Q: What does rev-vdW-DF2 give for the reaction Mo(N(CH3)2)4(NH)* → Mo(N(CH3)2)3(NH)* + N(CH3)2* on Mo/N-terminated β-Mo2N(001)?
A: The breaking Mo-N bond distance at the TS is 3.47 Å, the magnitude of the TS imaginary frequency with the slab atoms held fixed is 115 1/cm, the transition-state net Bader charge of the adsorbate is -1.24 e and the ZPE difference between transition state and initial state is -0.02 eV.

Q: What does rev-vdW-DF2 give for the elementary step Mo((CH$_3$)$_3$CN)2* → Mo((CH$_3$)$_3$CN)* + (CH$_3$)$_3$CN* on molybdenum (111)?
A: The breaking Mo-N bond distance at the TS is 3.26 Å, the magnitude of the TS imaginary frequency with the slab atoms held fixed is 61 1/cm, the transition-state net Bader charge of the adsorbate is -1.59 e and the ZPE difference between transition state and initial state is -0.05 eV.

Task: estimate the rev-vdW-DF2 result for the reaction Mo((CH3)3CN)(N(CH3)2)2* → Mo(N(CH3)2)2* + (CH3)3CN* on Si-terminated tetragonal MoSi2(112) (remark: the barrier may be far too high, as the path may not begin at the reactant's lowest pose).
Answer: breaking Mo-N bond distance at the TS 2.28 Å, magnitude of the TS imaginary frequency with the slab atoms held fixed 140 1/cm, transition-state net Bader charge of the adsorbate -1.96 e and ZPE difference between transition state and initial state -0.07 eV